DFT results

| Compound | Space group | System | Functional | Remark | Surface formation energy [J/m^2] |
|---|---|---|---|---|---|
| Mg2CdZnSe4 | P3m1 | (11-20) face, film 10.4 angstroms in thickness | HSE06 | - | 0.4 |
| SrAg2Al2 | P4/nmm | (110) face, film 4.4 angstroms in thickness | HSE06 | doubtful: it includes the strain energy of another functional's geometry | 0.9 |
| Hf5Zn | P4/mmm | (110) face, film 6.7 angstroms in thickness | r2SCAN+D3(BJ) | - | 2.1 |
| Sr2Ga2Al | C2/m | (010) face, film 4.6 angstroms in thickness | r2SCAN | - | 0.7 |
| Mg2CdHgSe4 | P3m1 | (11-20) face, film 6.4 angstroms in thickness | PBEsol | - | 0.4 |
| Ti3Cu4Si2 | P-62m | (10-10) face, film 10.5 angstroms in thickness | vdW-DF3-opt2 | doubtful: it includes the strain energy of another functional's geometry | 2.4 |
| Pt3Si | Pnma | (100) face, film 11.0 angstroms in thickness | r2SCAN | - | 1.7 |
| Pd6Al5 | Immm | (001) surface, 19.3 Å film | LDA | doubtful: it includes the strain energy of another functional's geometry | 1.6 |
| CoNi | R-3m | (10-11) face, film 8.5 angstroms in thickness | vdW-DF-C09 | doubtful: it includes the strain energy of another functional's geometry | 3.2 |
| CaZn2GaSi | I-4m2 | (100) face, film 4.0 angstroms in thickness | mBEEF | doubtful: it includes the strain energy of another functional's geometry | 0.8 |
| LaSc2Ni | P4/mmm | (110) face, film 11.4 angstroms in thickness | SevenNet-l3i5 (machine-learned potential) | - | 0.6 |
| ZrTiPt2Si2 | R3m | (11-20) face, film 8.4 angstroms in thickness | r2SCAN+SOC | doubtful: it includes the strain energy of another functional's geometry | 2.2 |
| GdCuO2 | R-3m | (11-20) face, film 5.4 angstroms in thickness | r2SCAN | - | 1.1 |
| InTeS | Cmcm | (100) face, film 7.8 angstroms in thickness | LDA | - | 0.7 |
| Zr2TiRh3 | Immm | (001) face, film 21.9 angstroms in thickness | HSE06 | doubtful: it includes the strain energy of another functional's geometry | 1.6 |
| LaTa2Fe3 | P4/mmm | (110) surface, 10.7 Å film | HSE06 | doubtful: it includes the strain energy of another functional's geometry | -0.1 |
| Co4Ga3Ge | P4/mmm | (110) face, film 8.0 angstroms in thickness | r2SCAN | doubtful | 1.4 |
| NiAs-type aluminum monophosphide | - | (10-10) face, film 15.5 angstroms in thickness | LDA | doubtful: it includes the strain energy of another functional's geometry | 1.3 |
| BaLa2Co | R-3m | (11-20) face, film 4.0 angstroms in thickness | vdW-DF2 | doubtful: it includes the strain energy of another functional's geometry | 0.6 |
| Hf2NbAl | Cmcm | (010) face, film 14.8 angstroms in thickness | PET-OMAD-S (machine-learned potential) | - | 2.0 |
| TaW6 | I4/mmm | (100) surface, 4.8 Å film | HSE03 | doubtful: it includes the strain energy of another functional's geometry | 4.3 |
| Sr2Zn6Ga3 | P-62m | (10-10) face, film 13.3 angstroms in thickness | MACE-MPA-0 (machine-learned potential) | - | 0.6 |
| SrMgAgAl2 | Imm2 | (010) surface, 9.0 Å film | r2SCAN+D3(BJ)-ATM | - | 1.0 |
| Ag8Al | I4/mmm | (100) surface, 17.1 Å film | HISS | doubtful: it includes the strain energy of another functional's geometry | 1.0 |